| Crystal | Space group | Theory | Result |
|---|---|---|---|
| Y2CF2 | No. 164 | r2SCAN | single-crystal elastic constant C11 229 GPa; single-crystal elastic constant C12 77.3 GPa; single-crystal elastic constant C13 82.5 GPa; single-crystal elastic constant C33 181 GPa; single-crystal elastic constant C44 86.8 GPa; single-crystal elastic constant C14 10.3 GPa |
| Hf2Zr2N3 | No. 12 | r2SCAN | single-crystal elastic constant C46 -4.7 GPa |
| Ca(ClO2)2 | Ccce | r2SCAN+rVV10 | single-crystal elastic constant C11 103 GPa; single-crystal elastic constant C12 16.7 GPa; single-crystal elastic constant C13 42.6 GPa; single-crystal elastic constant C22 38.8 GPa; single-crystal elastic constant C23 18.5 GPa; single-crystal elastic constant C33 95.5 GPa |
| Bi2CuF12 | No. 2 | r2SCAN+rVV10 | single-crystal elastic constant C45 4.4 GPa; single-crystal elastic constant C46 2.1 GPa; single-crystal elastic constant C56 -3.4 GPa |
| AlPS4 | No. 14 | r2SCAN+rVV10 | single-crystal elastic constant C44 14.4 GPa; single-crystal elastic constant C55 21.1 GPa; single-crystal elastic constant C66 17.6 GPa; single-crystal elastic constant C15 -4.7 GPa; single-crystal elastic constant C25 -5.2 GPa; single-crystal elastic constant C35 -9.1 GPa |
| ZnAlBS4 | No. 82 | r2SCAN | single-crystal elastic constant C16 -0.8 GPa |
| SrBi5O9 | No. 1 | r2SCAN+rVV10 | single-crystal elastic constant C11 101 GPa; single-crystal elastic constant C12 68.9 GPa; single-crystal elastic constant C13 25.0 GPa; single-crystal elastic constant C22 122 GPa; single-crystal elastic constant C23 30.5 GPa; single-crystal elastic constant C33 71.3 GPa |
| IrPdZnAl | No. 99 | r2SCAN | single-crystal elastic constant C11 288 GPa; single-crystal elastic constant C12 163 GPa; single-crystal elastic constant C13 163 GPa; single-crystal elastic constant C33 247 GPa; single-crystal elastic constant C44 108 GPa; single-crystal elastic constant C66 118 GPa |